With DFT (PBEsol), we obtain for monoclinic Hg2MgPbS2Te2 in C2, monoclinic (remark: doubtful: the cell and its end members may not have kept one structure) a mixing energy relative to PbHg2MgTe4 and PbHg2MgS4 in the I-4 structure of 0.508 meV/atom.
Calculations on triclinic Hg2MgPbSTe3 in P1, triclinic with HSE06 hybrid DFT (remark: doubtful: it includes the strain energy of another functional's geometry) yield a mixing energy relative to PbHg2MgTe4 and PbHg2MgS4 in the I-4 structure of 9.750 meV/atom.